Calculations on BaCa3Mg4P4H4 (space group I4mm) with PET-OMat-S (machine-learned potential) yield a compression modulus of 43 GPa.
With GGA-PBEsol, we obtain for a vanadium atom occupying a Nb lattice site (site 1 of 2) in NbC (space group P63/mmc) (1 in 24) an energy of substitution of 0.70 eV.
Calculations on P(N) (next to 4 Ga) in In3Ga2N5 (space group I-4m2) (1 in 25) with DD-RSH-CAM yield a calculated largest spacing between adjacent energy levels near the Fermi level of 0.985 eV and a calculated HOMO-LUMO gap of 0.985 eV.
Calculations on a (11-20) slab of IrNiSi4 (space group R-3m) (5.9 Å film) with r²SCAN yield a density of states within about 0.2 eV of the Fermi energy of 0.436 states/eV per atom.
With MACE-MPA-0 (machine-learned potential), we obtain for v(C)^× (site 1 of 3) in Nb2Ti3C5 (space group R-3m) (40-atom cell, from the pure elements) an E_form of 0.56 eV.
Calculations on a (010) slab of MnB4 (space group Pnnm) (10.7 Å film) with HSE (remark: doubtful) yield a magnetic moment of 0.24 μB/atom.
With vdW-DF-cx, we obtain for H(i)^× in V5B2P (space group I4/mcm) (32-atom cell) a density of states within about 0.4 eV of the Fermi energy of 0.383 states/eV per atom.
Calculations on I(Se) (site 4 of 4) in In3Ga5Se4S4 (space group P3m1) (1 in 12) with LDA (remark: doubtful: it includes the strain energy of another functional's geometry) yield an energy of substitution of 1.11 eV.
With HSE, we obtain for v(P)^× in CeNi2P2 (space group I4/mmm) (25-atom cell) (remark: doubtful: the average over energy may be far from the value at the Fermi level itself, and can even change the other way) a density of states within about 0.4 eV of the Fermi energy of 0.426 states/eV per atom.
Calculations on YPt3As (space group I4mm) with optB88-vdW yield a density of states within about 0.4 eV of the Fermi energy of 0.436 states/eV per atom.
With r2SCAN+rVV10, we obtain for P substituting for Se in Ag2Bi2O2SSe (space group P4mm) (1 in 4) a net μ_spin per cell of 1 Bohr magnetons and a largest single-site spin moment (m_max) of 0.323 Bohr magnetons.
With r²SCAN, we obtain for Ba2AgZn3 (space group Fmmm) a density of states within about 0.4 eV of the Fermi energy of 0.699 states/eV per atom.